Task: estimate the r²SCAN+DMFT at 600 K, paramagnetic result for MgO<sub>4</sub>Ti<sub>2</sub> (R3m) (double counting: following, bands: r2scan, kelvin: 600).
Answer: DMFT bandgap E<sub>g</sub> in the PM phase 0.0 eV, maximum persistent local magnetic moment along one axis in the paramagnetic state (DMFT) 0.49 μ_B and largest unscreened (instantaneous) local moment along one axis within DMFT 1.34 μ_B

Q: What does DD-RSH-CAM give for AlO<sub>4</sub>P (Cmmm)?
A: The calculated bandgap difference (lowest direct − fundamental, DD-RSH-CAM) is 0.00 eV.

Task: estimate the r²SCAN+rVV10 result for IrO<sub>5</sub>W (P2<sub>1</sub>/c) (remark: the magnetic order is undecided).
Answer: net magnetic moment μ 0.14 μB/atom

Q: What does r²SCANh give for B<sub>6</sub>H<sub>24</sub>LaSc (Fm-3)?
A: The volume is 10.5 Å³ per atom.

Q: What does DFT-r2SCAN give for Ni<sub>3</sub>Pd<sub>11</sub>Sb<sub>2</sub> (Pmmn)?
A: The theoretical density is 11.20 g/cm3, the energy relative to competing phases is 46 meV/atom, the atomisation energy per atom is 4.20 eV per atom and the total density of states (TDOS) at E<sub>F</sub> is 0.59 per eV per atom.

Q: What does DFT-HSE06 give for cinnabar-type HgSe?
A: The calculated VBM–CBM gap is 1.42 eV.
Experimentally, HgSe (F-43m) has a band gap of 0.0 eV (zero-gap material).

Task: estimate the r²SCAN+DMFT at 600 K, paramagnetic result for CoN<sub>2</sub>Sr<sub>2</sub> (I4/mmm) (double counting: following, bands: r2scan, kelvin: 600).
Answer: DMFT bandgap E<sub>g</sub> in the PM phase 1.9 eV, maximum persistent local magnetic moment along one axis in the paramagnetic state (DMFT) 2.70 μ_B and largest unscreened (instantaneous) local moment along one axis within DMFT 2.81 μ_B

Task: estimate the DFT-r2SCAN result for HfPt4Al (P4/mmm).
Answer: ΔH<sub>f</sub> -1.10 eV per atom